compound  space group  system  theory  result
Po3Bi2  -  sheet, two layers, turned 180°, Po over a deeper Po  r2SCAN+rVV10  IP 4.8 eV
orthorhombic intermetallic Ti2Cu5Ni5  #51  (2,2) superlattice  EAM (force field)  cell volume per atom 12 A^3/atom
tetragonal intermetallic Ba2Cd  #139  -  HSE06  electronic density of states near the Fermi level (within about 0.4 eV) 0.803 states/eV per atom
orthorhombic intermetallic MoCr5AlGa  #25  (1,1) superlattice  PBEsol  cell volume per atom 12 A^3/atom
monoclinic TaNbS (tantalum niobium sulfide)  #11  (2,2) superlattice  HSE06+D3(BJ)  formation enthalpy -0.9 eV/atom
rhombohedral CuCrTe2 (copper chromium telluride)  #166  -  LDA  computed bandgap 0.0 eV
tetragonal intermetallic Sr2MgGa7  #115  -  PBEsol  cell volume per atom 21 A^3/atom
cubic Co2GaGe (cobalt gallium germanide)  #225  -  PBEsol  formation enthalpy -0.2 eV/atom